r2SCAN run on Be4TeO7 (space group F-43m), (110) surface finished: VBM depth below vacuum = 7.93 eV
r2SCAN run on ZrNF (space group R-3m), (0001) surface finished: VBM depth below vacuum = 6.16 eV
r²SCAN+rVV10 run on Be4Te3Se (space group I-42m), (102) surface finished: VBM depth below vacuum = 5.66 eV
r2SCAN run on hexagonal La2O2S (space group P-3m1), (01-11) surface finished: VBM depth below vacuum = 4.99 eV
r²SCAN+rVV10 run on Ge3Se4 (space group P212121), (100) surface finished: VBM depth below vacuum = 5.05 eV
r2SCAN run on cubic LaOF(110) surface (space group F-43m, no. 216) finished: VBM depth below vacuum = 5.15 eV
r2SCAN run on La3CuGeSe7(10-10) surface (space group P6_3, no. 173) finished: VBM depth below vacuum = 5.43 eV
r2SCAN run on SnNbO4(100) surface (space group C2/c, no. 15) finished: VBM depth below vacuum = 5.36 eV
r2SCAN run on Ti2Sn3O10 (space group Cmm2), (010) surface finished: VBM depth below vacuum = 7.80 eV
r²SCAN+rVV10 run on 1T-TiS2 (space group P-3m1), (0001) surface finished: VBM depth below vacuum = 6.09 eV
r2SCAN run on NaLuTi2O6(100) surface (space group Pmc2_1, no. 26) finished: VBM depth below vacuum = 5.75 eV
r2SCAN run on ZrTe4 (space group I41/a), (211) surface finished: VBM depth below vacuum = 5.25 eV
r2SCAN run on chalcopyrite MgSiN2(110) surface finished: VBM depth below vacuum = 5.48 eV
r²SCAN+U run on Mn4Ta2O9 (space group P-3c1), (0001) surface finished: VBM depth below vacuum = 4.37 eV
r2SCAN run on SrBi2O6(0001) surface (space group P-31m, no. 162) finished: VBM depth below vacuum = 5.60 eV
r²SCAN+U run on CuMnVO4 (space group Cmcm), (010) surface finished: VBM depth below vacuum = 6.31 eV